We ran r²SCAN+D3(BJ)-ATM on ordered Ba0.5Sr0.5Hf0.5Zr0.5O3 (P4_2/mmc) and found that its E_f is -3.64 eV atom⁻¹.
We ran r²SCAN+rVV10 on TaHf (R-3m) (remark: doubtful: it includes the strain energy of another functional's geometry) and found that its E_f is 0.22 eV atom⁻¹.
We ran r²SCAN on SiVN2F2 (Pm) (remark: doubtful: it includes the strain energy of another functional's geometry) and found that its E_f is -1.91 eV atom⁻¹.
When ordered PbZr0.5Ti0.5O3 (R3m) is calculated with PBE, the E_f is -2.37 eV atom⁻¹.
When Cd5Hg3Te8 (Pm) (Pm order with 50% unlike pairs) is calculated with PET-OMat-S (machine-learned potential), the E_f is -0.34 eV atom⁻¹.
We ran MACE-MPA-0 (machine-learned potential) on ordered FeGe0.25Si0.75 (R3) and found that its E_f is -0.39 eV atom⁻¹.
When HgPbS2 (I4/mcm) is calculated with r²SCAN+rVV10, the E_f is -0.38 eV atom⁻¹.
In experiments on MoO2 (monoclinic, P21/c), the formation enthalpy is -589 kJ/mol. When molybdenum dioxide (MoO2) (I4_1/amd) is calculated with rev-vdW-DF2, the E_f is -1.82 eV atom⁻¹.
When SnCdO2 (P4mm) is calculated with LDA (remark: doubtful: it includes the strain energy of another functional's geometry), the E_f is -1.17 eV atom⁻¹.
When Al3Nb3C5 (P6_3/mmc) is calculated with PBE (remark: doubtful: it includes the strain energy of another functional's geometry), the E_f is -0.32 eV atom⁻¹.
When Sn2SbTaO6 (I4/m) is calculated with PBE, the E_f is -1.57 eV atom⁻¹.
We ran PBE+D3(BJ) on ScCuAsCl (R3m) and found that its E_f is -0.66 eV atom⁻¹.